compound; symmetry; system; theory; remark; result
monoclinic hafnia; -; silicon-tantalum pair (SiHf–TaHf), in the q = +1 charge state; r2SCAN; -; "average net Bader charge of 2 oxygen atoms at a distance of 1.6 Å from the defect centre -1.27 e; QTAIM charge of a single O atom 2.0 Å away from the defect centre -1.49 e; average net Bader charge of 2 oxygen atoms at a distance of 2.4 Å from the defect centre -1.48 e; QTAIM charge of a single O atom 2.7 Å away from the defect centre -1.32 e; QTAIM charge of a single O atom 2.8 Å away from the defect centre -1.33 e; QTAIM charge of a single O atom 3.1 Å away from the defect centre -1.26 e"
initially clean Al(110) surface with Cl at a coverage of 4.4 × 10¹⁴ cm⁻²; -; recoil ejection of AlCl from the surface, kick along the outward normal to the group fragment of 1 Al and 1 Cl as a whole with ligands that it shared with its neighbours, which has 7 Al-Al, 1 Al-Cl and 1 Cl-Al bonds to the surface and whose Al lies 2.12 Å below the highest atom, 0.90 nm² cell at 0 K; r2SCAN; -; "average Bader charge on the bonded Al neighbours prior to recoil 0.16 e; average Bader charge on the bonded Cl neighbours prior to recoil -0.86 e"
the reaction HCHO* → CH2* + O* on Ir(111) precovered with 3.1 acac per nm²; -; 1.61 nm² cell, acac: acetylacetonate; harmonic transition-state theory on rev-vdW-DF2; "this method missed its lab check on clean surfaces' barriers; the layer rearranges into a higher form than its reference, and a lower one may exist; the layer has a lower arrangement that the search missed; the barrier may be too high, as the path starts above the reactants' lowest state; the search may have missed a lower arrangement of the layer"; "log10 of the forward rate coefficient in s⁻¹ at 200 °C -2.3; log10 of the forward rate coefficient in s⁻¹ at 300 °C 0.3; log10 of the forward rate coefficient in s⁻¹ at 400 °C 2.2"
ruthenium metal (Ru); P63/mmc; vacancy-assisted antimony migration, Ru-site substitutional–vacancy pair, vacancy also on the Ru site; PBEsol on r2SCAN geometries; the same calculation in r2SCAN missed its lab check on differences between solutes; "Q with thermal equilibrium vacancies 4.94 eV; activation energy for diffusion with a frozen-in vacancy concentration 1.90 eV"
HZO (HfZrO4); Pc; nitrogen at an interstitial site (N_{i}), spin state with total moment 1 μB for defect charge +2 and 0 μB for defect charge +1, metastable form of the defect at charge +1; DD-r2SCAN; "from an extrapolated curve; such barriers missed their lab check, and real ones can be far lower"; classical activation energy for electron capture at charge +2, from the CC diagram 1.29 eV
Cl/Co(0001) with 9.5 Cl atoms nm⁻² adsorbed on the originally clean surface; -; reaction HCl(g) → Cl(surface) + 1/2 H2(g), cell area 0.63 nm²; rev-vdW-DF2//r2SCAN+rVV10; r2SCAN+rVV10 missed its lab check; mean differential reaction energy over the range from zero to this coverage -1.08 eV
β-Si3N4; P63/m; O on N's site next to a vacancy of N, on the N site with 3 Si neighbours at a mean 1.73 Å and the N site with 3 Si neighbours at a mean 1.74 Å, net spin 0 μB at charge +2 and 1 μB at charge +1, in a metastable form at charge +2; r2SCAN; "one charge is never the lowest (negative U); the pair isn't bound at some charges; such values missed their lab check"; "reorganisation energy λ for q = +2, starting at the q = +1 equilibrium geometry 1.29 eV; dimensionless Huang–Rhys coupling constant S for the defect relaxing in charge state +2 from its charge +1 geometry 31; ħω_eff, charge state q = +2, along the +2/+1 configuration coordinate 37 meV; reorganisation energy λ for q = +1, starting at the q = +2 equilibrium geometry 1.56 eV; dimensionless Huang–Rhys coupling constant S for the defect relaxing in charge state +1 from its charge +2 geometry 34; ħω_eff, charge state q = +1, along the +2/+1 configuration coordinate 42 meV"
α-cristobalite SiO2(101) at a hydroxyl coverage of 4.9 nm⁻² (one OH per silanol Si); -; "reaction O-GaMe2* + glycol → O-GaMe(OCH2CH2OH)* + CH4 (co-reactant's ligand exchange; following O-H* + GaMe3 → O-GaMe2* + CH4; the grafted Ga is bonded to one O and one OH of the surface), simulation cell of area 1.63 nm²"; r2SCAN+rVV10; not checked against measurements; "net energy change from isolated reactants to isolated products -0.79 eV; energy of reaction ΔEr at the most favourable site studied (reactants and products both separated) -1.59 eV; ΔE_rxn from separated reactants to products still adsorbed on the surface -1.08 eV; desorption energy E_des of the gaseous product 0.28 eV"
amorphous In-Ga-Zn oxide (In:Ga:Zn = 1:3:6); -; "In atom (bonded to 5 O; 3.42 Å from the defect) at interstitial H (charge -1; as H on metal; nearest metals Zn at 1.7 Å, Zn at 1.7 Å, Zn at 3.1 Å, Zn at 3.1 Å and Zn at 3.3 Å)"; r2SCAN; "not checked against measurements; a learned potential made the glass; usually not the lowest form at this charge; without the cell's charged background, about 0.2 eV higher per unit of positive charge; with the core hole its sign may differ"; "initial-state indium 1s core-electron binding energy minus its mean value in the film without defects -0.12 eV; initial-state In 1s core-level binding energy shift relative to the same atom in the defect-free structure 0.10 eV"
decomposition of surface-bound CH3CCHC to surface-bound CH2CCHC and hydrogen adatom on Rh(100); -; -; harmonic transition-state theory on RPBE//rev-vdW-DF2; -; "log10 of the forward rate coefficient in s⁻¹ at 200 °C 5.9; log10 of the forward rate coefficient in s⁻¹ at 300 °C 7.1; log10 of the forward rate coefficient in s⁻¹ at 400 °C 7.9; log10(k_rev/s⁻¹) at 300 °C, per site at unit coverages 6.5"
IrO2/o-Hf0.5Zr0.5O2/IrO2 stack in short circuit ((001)-oriented Pca2_1 film, O-terminated (100) electrodes); -; 8 cation planes thick, ordered alloy, rutile IrO2 strained to fit the film, abrupt single-domain model, polarization counted from cubic fluorite, with 1/2 O removed for each outermost cation at its top interface, polarized toward the top interface; TASK on r2SCAN+rVV10 geometries; "the same calculation in HSE06 missed its lab check; an electrode reconstructed; the film became distorted at an interface"; "n-type SBH (polarization away from the interface) 4.24 eV; n-type SBH (polarization into the interface) 2.21 eV; Φp (P pointing away from the interface) 1.09 eV; hole Schottky barrier height with polarization pointing toward the interface 3.12 eV"
HF attack on the Si–N bond of Si(SiH3)2(NH2)–NHSiH3 (SiRN cluster model) in water; -; 3 additional explicit water molecules, 1 M etchant, associative pathway, not the lowest path found; PBE0-D3(BJ)/SMD//B3LYP-D4; "this method missed its lab check; rough, as a constrained structure stands in for a saddle; ωB97M-V's Si-N barriers are far below those from measured etch rates"; Gibbs energy of activation at 25 °C taken as the largest increase from the reactants or any preceding minimum 71.7 kJ mol⁻¹
NaCl-type CaO with 1 Zn substituted for Ca per 16 formula units; -; stress-free, space group Im-3m, pseudocubic axes a ≤ b ≤ c, single domain at 0 K and fixed strain; LDA; "the same calculation in r2SCAN+rVV10 missed its lab check; functionals give different space groups"; "mean static relative permittivity 37.6; εs along a 37.6; static permittivity in the b direction 37.6; static relative permittivity along the c axis 37.6"
Si dangling bond with three Si back-bonds near the SiO2/Si0.75Ge0.25(001) interface, the Si0.75Ge0.25 strained to Si; -; 0.8 Å into the Si0.75Ge0.25 from interface 2, total charge +1, reaction: Si-H → H in one of that atom's back bonds; HSE06; "one path at one site in one model; the products have a lower arrangement; this method missed its lab check"; FS energy w.r.t. neutral passivated site + h⁺ at E_VBM(Si0.75Ge0.25) 1.67 eV
In-Ga-Zn oxide (amorphous, 2:1:3 metal atomic ratio); -; "In atom (bonded to 6 O; 2.65 Å from the defect) at interstitial H (charge -1; as H on metal; nearest metals Zn at 1.7 Å, Ga at 1.8 Å, In at 2.6 Å, Ga at 3.0 Å and Zn at 3.0 Å)"; LAK on r2SCAN geometries; "such values missed their lab check, which had only other elements; a learned potential made the glass; usually not the lowest form at this charge"; C_Q(¹¹⁵In) -219 MHz
Hdmap adsorbed on Al/Cu-terminated η2-CuAl(001) (axes b < c < a); -; Hdmap: 1-dimethylamino-2-propanol; RPBE//rev-vdW-DF2; the same calculation in rev-vdW-DF2 missed its lab check; "binding energy to the surface (negative if bound) -0.24 eV; reaction energy of formation from gaseous CH4, H2O, NH3 and H2 5.39 eV"
reaction Cu(hfac)(cod)* + O* → Cu(cod)* + CF3C(O)2CHC(CF3)O* on Cu(111); -; cod: 1,5-cyclooctadiene, hfac: hexafluoroacetylacetonate; rev-vdW-DF2; "this method missed its lab check; the saddle is only one stage's, and another may be higher; a lower minimum lies just before the saddle; DFT didn't follow the whole path; the top lies below the separated reactants or products"; Ea relative to separately adsorbed reactants -0.08 eV
Fe adatom on Ti(0001); -; -; PBEsol; "the program warned about an electronic state; functionals disagree on its spin"; "d_min(adatom–Ti) at the saddle point of the lowest-energy hopping path 2.09 Å; saddle-point height over the outermost atom of the clean surface, lowest-energy hopping path 1.45 Å; absolute Hirshfeld spin moment of the adatom at the saddle point of the easiest hop 0.10 Bohr magnetons"
non-crystalline Ga-Zn oxide of metal composition Ga:Zn = 2:1; -; "O atom (bonded to 3 Ga; 3.95 Å from the defect) at interstitial H (charge -1; as H on metal; nearest metals Ga at 1.7 Å, Zn at 1.8 Å, Ga at 2.2 Å, Zn at 3.0 Å and Ga at 3.1 Å)"; HSE06 on r2SCAN geometries; "such values missed their lab check; a learned potential made the glass; usually not the lowest form at this charge"; ¹⁷O quadrupolar coupling constant C_Q 3.81 MHz
wurtzite GaN; P63mc; P on N's site next to a vacancy of N, net spin 1 μB at charge 0 and 0 μB at charge -1; HSE06; such barriers missed their lab check, and real ones can be far lower; "classical activation energy for electron capture at charge 0, from the CC diagram 0.04 eV; Marcus-theory energy barrier to electron capture, initial charge 0 0.04 eV; classical hole-capture energy barrier from the crossing of the configuration-coordinate curves, initial charge -1 2.46 eV; Marcus hole-capture barrier, q = -1 1.66 eV"
bixbyite indium(III) oxide; Ia-3; indium-site gold (AuIn), In(S6) site, q = 0; HSE06 (partly with r2SCAN force constants) + T-matrix and Boltzmann transport; the same calculation in r2SCAN missed its lab check; defect concentration for a 10% reduction in lattice thermal conductivity at 300 K 9.2e+19 cm⁻³
C-doped InAlP2 (P-4m2, 3.12% of In sites substituted, 3.4×10²⁰ cm⁻³); -; ordered alloy, neutral dopants (periodic supercell), pristine r2SCAN lattice, site symmetry Cs, spin-orbit coupling excluded; LAK on r2SCAN geometries; "not checked against measurements; another form is close in energy, and other methods may prefer it"; "VBM shift upon doping, with host-core alignment 0.043 eV; Bloch spectral weight of the VB edge 71 %; VBM weight on C 0.3 %; VB edge exchange splitting (minority spin minus majority spin) 0.016 eV; ΔEC on doping (host-core aligned) 0.043 eV; unfolded spectral weight of the conduction band minimum 80 %"
non-crystalline In-Zn oxide of metal composition In:Zn = 1:3; -; "Zn atom (neighbours O at 1.97, 1.98 and 2.00 Å; H at 1.61 Å; nearest metal Zn at 2.82 Å; 1.61 Å from the defect) at an O vacancy holding one H (charge +1; as H on metal; the missing O was bonded to 1 In and 3 Zn; nearest metals Zn at 1.7 Å, Zn at 2.2 Å, In at 2.2 Å, Zn at 2.5 Å and Zn at 3.2 Å)"; HSE06 ΔSCF on r2SCAN geometries; "not checked against measurements; a learned potential made the glass; without the cell's charged background, about 0.2 eV higher per unit of positive charge"; ΔEB(Zn 2p) with respect to the pristine-film Zn average 0.61 eV
Mg-substituted Pbca Hf0.5Zr0.5O2 (antipolar orthorhombic), Mg/(all cations) = 6.25%, compensating O vacancy site fraction = 3.12%; -; polar-phase (111) in-plane lattice, ε∥ = +2%, this phase in its lowest-energy epitaxial orientation, single quasirandom Hf15Zr15Mg2O62 supercell; LDA; not checked against measurements; calculated band gap (counting any defect levels) 3.6 eV
SnSSe (S-Sn-Se from the top) on SnS2 in the AbC BcA stacking; -; anion positions in capital letters, lowest plane first, strained to remove the lattice mismatch; rev-vdW-DF2; "not checked against measurements; sensitive to the choice of valence shells"; "total energy referenced to the AbC AbC stacking order 19.99 meV per unit cell; interlayer separation measured between the facing planes of atoms 3.102 Å"
bare hexagonal La2O3(0001); -; intact adsorbed MoO2Cl2, coverage 0.83 per nm²; r2SCAN on r2SCAN+rVV10 geometries; -; change in the vacuum energy level from the adsorbate-free to the adsorbate-covered surface 1.26 eV
pre-reaction complex for the gas-phase abstraction reaction RhCl(CO)2 + GeH3 → Rh(CO)2 + GeH3Cl; -; spin multiplicity 2; ωB97X-D3(BJ); -; "d(Rh–Cl) for the bond broken by the reaction 2.27 Å; Mayer bond order of the Rh–Cl bond broken in the reaction 0.89; Ge–Cl distance (bond formed in the reaction) 3.16 Å; Ge-Cl MBO (bond formed on reaction) 0.06"
non-crystalline In-Zn oxide of metal composition In:Zn = 1:5; -; "Zn atom (bonded to 4 O; 3.76 Å from the defect) at an O vacancy (charge +2; the missing O was bonded to 4 Zn; nearest metals Zn at 2.0 Å, Zn at 2.1 Å, Zn at 2.3 Å, Zn at 2.5 Å and Zn at 3.3 Å)"; r2SCAN; "not checked against measurements; a learned potential made the glass; includes a lasting rearrangement of the glass; without the cell's charged background, about 0.2 eV higher per unit of positive charge; with the core hole its sign may differ"; "initial-state zinc 1s core-electron binding energy minus its mean value in the film without defects 0.14 eV; initial-state Zn 1s core-level binding energy shift relative to the same atom in the defect-free structure 0.16 eV"
interstitial H near the Al2O3/As-terminated GaAs(001) interface; -; 1.0 Å into GaAs, measured from its bottom As-terminated (001) boundary with Al2O3 (interface 2), bonds to As: 1 at q = +1, 1 at q = -1; r2SCAN; "one site in one model; one charge is only metastable; the same calculation in HSE06 missed its lab check"; Fermi level position above the GaAs VBM where the stable charge state changes between +1 and 0 1.12 eV
amorphous In-Ga-Zn oxide (In:Ga:Zn = 1:1:4); -; O atom (of those within 4 Å) whose 1s level changes most at an O vacancy (charge +2); r2SCAN with a full core hole; "such values missed their lab check; a learned potential made the glass; some sites include a lasting rearrangement of the glass"; "O K-edge NEXAFS centroid position (528 to 548 eV, broadened by 1 eV, energy axis calibrated on the experimental ZnO peak, mean of the 5 absorbing sites with a first coordination shell of 1 In, 1 Ga and 1 Zn) 538.47 eV; centroid of the O K-edge X-ray absorption spectrum between 528 and 548 eV, broadened by 1 eV, aligned to the experimental peak of ZnO and averaged over the 4 sites where O is coordinated by 4 Zn 538.54 eV; O K-edge onset shift relative to the same atom without the defect, averaged over 24 sites -0.12 eV; O K-edge absorption onset shift relative to the same atom without the defect, minimum over 24 sites -0.99 eV; change in onset energy of an atom's O K-edge absorption on introducing the defect, highest of 24 sites 0.67 eV; 1σ spread in the O K-edge onset shift across 24 sites 0.46 eV"
H_i point defect near the interface of a-ZrO2 on a-Al2O3; -; 4.2 Å inside a-ZrO2 from interface 2, coordinated by 1 O (q = +1) or 2 Zr (q = -2); HSE06; "one site in one model; this method missed its lab check"; isotropic Zr-91 hyperfine coupling constant of the atom with the largest spin density, charge state -2 59.4 MHz
(100) surface of Si0.5Ge0.5, reconstructed p(2×2) with buckled dimers and initially bare, after adsorbing 3.3 O per square nanometre; -; removal of one surface atom as Si(g), cell area 1.23 nm²; HSE06//r2SCAN+rVV10; "not checked against measurements; a rebuilt layer, which a real surface needn't reach; an upper bound; one random arrangement of the alloy"; ΔE_rem (minimum over sites found, any ligands supplied by the surface) 6.71 eV